Calculated properties

TaN(001)/monoclinic HfO2(001)/TaN(001), Ta atom (bonded to 1 O at 2.02 Å and 5 N at 2.06 to 2.22 Å; bonded to the added O; 2.3 Å into the electrode from the electrode's outer plane) at interstitial O (3.4 Å into the electrode from the electrode's outer plane) in a stack; DFT-r2SCAN (remark: one small model of the interface; the stack has a lower, rebuilt form; includes a wider rearrangement of the stack); ground-state Bader charge of Ta: 2.27 e